Simulation summary

According to GW (G0W0 from r²SCAN), GaZnAsS (R3m) has a computed band gap of 2.15 eV.
According to r²SCAN+rVV10, C10H7N3O (P-1) has a computed band gap of 2.52 eV.
At the r2SCAN level, Sn4Ir3NiLa2 (P-4m2) shows a computed band gap of 0.00 eV.
According to r2SCAN, Sn2Au4Sb (P21/m) has a computed band gap of 0.00 eV.
According to HSE06, Ba3SiI2 (Fddd) has a computed band gap of 0.58 eV.
According to r²SCAN+U, RhNiRb2F6 (I4/mmm) has a computed band gap of 0.94 eV.
At the HSE06 level, Ge2OF4 (Cc) shows a computed band gap of 5.15 eV.
According to r²SCAN+rVV10, W2TeSe3 (P3m1) has a computed band gap of 0.96 eV.